Simulation summary

formula  symmetry  method  remark  formation energy [eV per atom]
Al3MoHf2  R-3m, No. 166  AM05  -  -0.40
Hg3SSeTe  Cm, No. 8  r2SCAN+D4  doubtful: it includes the strain energy of another functional's geometry  -0.20
Au2InSb  R-3m, No. 166  hybrid DFT (HSE06)  -  -0.05
SrNb2Se6  C2/m  DFT (LDA)  doubtful: it includes the strain energy of another functional's geometry  -0.79
Cr5S4  I4/m  DFT (r2SCAN)  not the ground state; doubtful  -0.67
In3AlN3P  Cm  DFT (r2SCAN)  -  -0.34
GaBrI2  C2/m, No. 12  PET-OMAD-S+D3(BJ) (machine-learned potential)  -  -0.86
Ga4P3As  Pmm2, No. 25  DFT (r2SCAN)  -  -0.50
AlIn3SbAs3  Pmm2, No. 25  PET-OMAD-S (machine-learned potential)  -  -0.19
Ge3Pb3C2  Pmm2, No. 25  DFT (LDA)  -  0.57
Sn3CSi  R3m, No. 160  DFT (PBEsol)  -  0.54
Ca2BaC3N6  C2/m, No. 12  PET-OMAD-S (machine-learned potential)  -  -0.91